Q: What does PBE0-D3(BJ)//ωB97X-D3(BJ) give for the gas-phase dissociation Cr(CO)5(N2) → Cr(CO)4(N2) + CO (remark: not checked against measurements)?
A: The bond dissociation energy at 0 K is 1.76 eV.

Task: estimate the HSE06 on r2SCAN+rVV10 geometries result for Ba-doped polar orthorhombic Hf₀.₅Zr₀.₅O₂ (Pca2₁) with Ba on 3.12% of cation sites and charge-compensating vacancies on 1.56% of O sites (clamped to the polar phase's (111) plane at -3% biaxial strain, in its own lowest orientation, one quasi-random Zr16Hf15BaO63 cell) (remark: not checked against measurements).
Answer: HOMO energy relative to the polar Pca2_1 film, anion-aligned 0.00 eV and CBM relative to the polar Pca21 film's CBM, anion-aligned 0.00 eV

Q: What does r2SCAN on HSE06 geometries give for Mg_{Ga}–In_{Ga} in β-Ga₂O₃ (charge +1, spin 1, on the Ga site with 6 O at a mean 2.00 Å and the Ga site with 6 O at a mean 2.00 Å, about C1 symmetry, nucleus: In with 6 O at 2.07 to 2.20 Å, part of the defect, 3.66 Å from the atom with the most spin) (remark: the isotropic part lacks core polarization)?
A: The ¹¹⁵In isotropic hyperfine constant is -7.38 MHz and the ¹¹⁵In dipolar hyperfine coupling T (A∥ = A_iso + 2T) is 0.36 MHz.

Q: What does harmonic transition-state theory on RPBE//rev-vdW-DF2 give for surface reaction Si₃H₈* → SiH₃SiH₂* + SiH₃* over Si-terminated tetragonal WSi₂(112) pre-covered by 4.0 adsorbed N(CH₃)₂ per square nanometre (1.24 nm² cell)?
A: The lg(k_rev/s⁻¹) at 300 °C, site-normalised, unit coverages is -10.3 and the log10(reaction probability per collision from the gas) at 300 °C, site blocking by the layer ignored is -36.6.